First-principles data

MS2 gives ZrTi₃Si₄ (Pm, monoclinic) (P = 8 GPa) a DOS near EF (about ±0.2 eV) of 0.262 states/eV per atom.
DFT (LDA) predicts that Ga₅AlP₅As (Cm, monoclinic) (-1% equibiaxial strain in (001)) (remark: doubtful) has an effective mass of electrons of 0.23 m0.
DFT (LDA) predicts that WMoTe₄ (P6̄m2, hexagonal) (under biaxial strain of -2.25% in the (0001) plane, other dimensions fixed) has an effective mass of electrons of 0.39 m0.
DFT-PBEsol predicts that Ge₁₃C₃ (Cm, monoclinic) has an E_form of 0.4 eV per atom.